Simulation summary

According to DFT-LDA, the (10-10) surface of LaY2In6 (P6/mmm) (7.4 Å film) (remark: doubtful) has an average DOS within approximately ±0.2 eV of the Fermi level of 0.717 states/eV per atom.
At the DFT (r2SCAN) level, the (10-10) surface plane of Y3CuGa2Al3 (P-62m, hexagonal) (film thickness 12.0 Å) shows an average DOS within approximately ±0.2 eV of the Fermi level of 0.419 states/eV per atom.
At the DFT (PBEsol) level, the (10-10) surface plane of Rh2NiZn3 (P-3m1, trigonal) (film thickness 7.2 Å) shows an average DOS within approximately ±0.2 eV of the Fermi level of 0.889 states/eV per atom.
At the DFT (r2SCAN) level, the (100) surface plane of DyCuOSe (P4/nmm, tetragonal) (film thickness 3.8 Å) (remark: not the ground state) shows an average DOS within approximately ±0.2 eV of the Fermi level of 0.614 states/eV per atom, a DOS spin polarization near EF of -82.02 % and a maximum site-projected spin moment of 4.788 Bohr magnetons.
At the hybrid DFT (HSE06) level, the (100) surface plane of Rh2InP (Pmmn, orthorhombic) (film thickness 5.3 Å) shows an average DOS within approximately ±0.2 eV of the Fermi level of 0.326 states/eV per atom.
According to HSE03, the (10-10) surface plane of CoGa2Al6 (P-62m, hexagonal) (film thickness 5.9 Å) has an average DOS within approximately ±0.2 eV of the Fermi level of 0.365 states/eV per atom.
According to DFT (r2SCAN), the (0001) surface plane of Pd3S2 (R32, rhombohedral) (film thickness 10.3 Å) has an average DOS within approximately ±0.2 eV of the Fermi level of 0.512 states/eV per atom.
At the optPBE-vdW level, the (100) surface plane of PdGeBi (C2/m, monoclinic) (film thickness 8.8 Å) shows an average DOS within approximately ±0.2 eV of the Fermi level of 0.392 states/eV per atom.
At the DFT (PBEsol) level, a (110) surface slab of Y3ScIn4 (roughly 10 Å in thickness, outermost In sites occupied by Al) shows an average DOS within approximately ±0.2 eV of the Fermi level of 0.728 states/eV per atom.
According to AM05, the (100) surface plane of BaAu3Ge (I4mm, tetragonal) (film thickness 7.1 Å) has an average DOS within approximately ±0.2 eV of the Fermi level of 0.395 states/eV per atom.
According to DFT (r2SCAN), the (001) surface of Sr3Cu2Ge3 (Cmcm) (7.9 Å film) has an average DOS within approximately ±0.2 eV of the Fermi level of 0.912 states/eV per atom.
According to rev-vdW-DF2, a two-dimensional crystal of 1T-PtSe2 (P-3m1, trigonal) (4L) has an average DOS within approximately ±0.2 eV of the Fermi level of 0.233 states/eV per atom.
At the DFT (r2SCAN) level, the (11-20) surface plane of YNi2CuGa4 (R-3m, rhombohedral) (film thickness 4.1 Å) shows an average DOS within approximately ±0.2 eV of the Fermi level of 0.597 states/eV per atom.
According to DFT-LDA, the (100) surface plane of WZnAl2 (I-4m2, tetragonal) (film thickness 7.4 Å) has an average DOS within approximately ±0.2 eV of the Fermi level of 0.480 states/eV per atom.
At the vdW-DF-C09 level, the (001) surface plane of CrCoP (Pnma, orthorhombic) (film thickness 9.9 Å) shows an average DOS within approximately ±0.2 eV of the Fermi level of 0.932 states/eV per atom, a DOS spin polarization near EF of 8.97 % and a maximum site-projected spin moment of 2.776 Bohr magnetons.
At the r²SCAN+SOC level, Mg3La3Pd2In (P-62m, hexagonal) shows an average DOS within approximately ±0.2 eV of the Fermi level of 0.587 states/eV per atom.
At the DFT (PBEsol) level, the (010) surface plane of Fe2CoNi3 (Cmmm, orthorhombic) (film thickness 5.2 Å) shows an average DOS within approximately ±0.2 eV of the Fermi level of 1.023 states/eV per atom and a maximum site-projected spin moment of 3.015 Bohr magnetons.
According to DFT (PBEsol), MgAgSn (I4/mmm, tetragonal) (remark: doubtful) has an average DOS within approximately ±0.2 eV of the Fermi level of 0.386 states/eV per atom.
At the DFT (r2SCAN) level, MnFe3Ni (R3m, rhombohedral) shows an average DOS within approximately ±0.2 eV of the Fermi level of 0.868 states/eV per atom, a DOS spin polarization near EF of -33.26 % and a maximum site-projected spin moment of 2.713 Bohr magnetons.
According to DFT (r2SCAN), a (001) surface slab of YPt4Ge (about 14 Å thick, orientation given in the ordered crystal's axes, with lutetium in place of the outermost yttrium) has an average DOS within approximately ±0.2 eV of the Fermi level of 0.377 states/eV per atom.
According to SCAN+rVV10, the (110) surface plane of ordered W0.5Mo0.5Pt2 (P4/mmm, tetragonal) (film thickness 7.8 Å) has an average DOS within approximately ±0.2 eV of the Fermi level of 0.831 states/eV per atom.
At the BLYP level, the (11-20) surface plane of FeCo2Ni (R3m, rhombohedral) (film thickness 7.4 Å) shows an average DOS within approximately ±0.2 eV of the Fermi level of 1.062 states/eV per atom, a DOS spin polarization near EF of -70.16 % and a maximum site-projected spin moment of 2.974 Bohr magnetons.
According to TM, PtAu3 (Pmmm) has an average DOS within approximately ±0.2 eV of the Fermi level of 0.380 states/eV per atom and a mean Fermi speed of 7.703 10⁵ m/s.
According to MS-PBEl, the (110) surface plane of ordered MgIn0.8Al0.2 (P4/mmm, tetragonal) (film thickness 4.5 Å) (remark: doubtful) has an average DOS within approximately ±0.2 eV of the Fermi level of 0.518 states/eV per atom.
At the DFT (r2SCAN) level, ScRhSi3 (Cmmm, orthorhombic) shows an average DOS within approximately ±0.2 eV of the Fermi level of 0.390 states/eV per atom.
At the hybrid DFT (HSE06) level, the (110) surface plane of Ti2Nb2CN3 (P4/mmm, tetragonal) (film thickness 4.3 Å) shows an average DOS within approximately ±0.2 eV of the Fermi level of 0.492 states/eV per atom.
According to hybrid DFT (HSE06), the (100) surface plane of CuSn4 (P4/nbm, tetragonal) (film thickness 6.3 Å) (remark: doubtful) has an average DOS within approximately ±0.2 eV of the Fermi level of 0.298 states/eV per atom.
At the hybrid DFT (HSE06) level, a (11-20) film of TiTaZnC (about 9 Å thick (on the ordered crystal's own axes), with Zr for the outermost Ti) shows an average DOS within approximately ±0.2 eV of the Fermi level of 0.378 states/eV per atom.
According to DFT (r2SCAN), the (110) surface plane of LaCoPdSb2 (P4/nmm, tetragonal) (film thickness 4.5 Å) has an average DOS within approximately ±0.2 eV of the Fermi level of 0.695 states/eV per atom.
At the WC level, the (001) surface of ScSi (Pnma) (5.3 Å film) shows an average DOS within approximately ±0.2 eV of the Fermi level of 1.196 states/eV per atom.
According to SG4, the (100) surface plane of RhPt2B (Pmmn, orthorhombic) (film thickness 8.3 Å) (remark: doubtful: the cells may differ in a second way, such as a distortion that only some of them made, so their differences needn't come from the stated change) has an average DOS within approximately ±0.2 eV of the Fermi level of 0.821 states/eV per atom.
At the DFT-LDA level, the (100) surface plane of BaPdInSn2 (I4mm, tetragonal) (film thickness 9.7 Å) shows an average DOS within approximately ±0.2 eV of the Fermi level of 0.599 states/eV per atom.